DFT results

| formula | system | method | remark | ΔE_f^eff vs. stoichiometric bulk at 300 °C [eV] |
|---|---|---|---|---|
| Si vacancy on Ni/Si-terminated δ-Ni2Si(011) | ideal cut, lowest-energy termination | PBEsol | not checked against measurements; a lower form of the defect may exist; may depend on the cell's size; this ideal face wouldn't be stable in equilibrium | 0.22 |